First-principles data

α-cristobalite SiO2(101) with 4.9 single silanols per nm², reaction O-H* + Ti(OEt)4 → O-Ti(OEt)3* + EtOH (first ligand exchange), 1.63 nm² cell by RPBE//r2SCAN+rVV10 (remark: r2SCAN+rVV10 missed its lab check on barriers) → activation barrier (from the adsorbed state) 0.74 eV, transition-state energy (relative to the separated reactants) 0.78 eV, reverse barrier (from the adsorbed products) 0.55 eV, overall barrier (largest rise from any state to a later one, desorption included) 0.78 eV
B1 MgO, Au substitutional on Mg, in the q = -1 charge state by HSE06 (partly with r2SCAN force constants) + T-matrix (remark: not checked against measurements; the defect's scattering is probably a little low; a charged defect's resonance can depend on the cell's size) → lowest resonant phonon-scattering frequency (sharp or broad, from the scattering phase shifts) 1.8 THz
amorphous Si₂N₂O terminated with 1.7 NH₂, 3.4 OH and 3.4 NH groups per nm², etch step (*N)(*O)2Si(NH2) + HF(g) + HF(g) → (*N)(*O)SiF(NH2) + *OH + HF(g) (HF breaking the Si-O back bond, with a second HF as the proton's relay), attack on the 1.63 Å bond of the Si with pre-reaction bonds to O (1.63, 1.64 Å) and N (1.71, 1.72 Å), in a cell of 1.18 nm² by r2SCAN+rVV10 (remark: one patch of a glass that a learned potential made; one site of one small amorphous model; the surface is metastable, as it has a lower form) → highest occupied level of the slab (before the step, relative to vacuum) -5.58 eV, lowest unoccupied level of the slab (before the step, relative to vacuum) -1.15 eV
theta-Al₂O₃, complex formed by a Si substitutional on Al and a Mg substitutional on Al, charge +1, spin 1/2, on the Al site with 4 O at a mean 1.77 Å and the Al site with 6 O at a mean 1.93 Å, about C1 symmetry, nucleus: O with 3 Al at 1.76 to 1.89 Å, 2.96 Å from the atom with the most spin by HSE06 hybrid DFT (remark: HSE06, which gave the structure, may spread the hole too far) → net p spin on the atom (in its PAW sphere) 0.030 electrons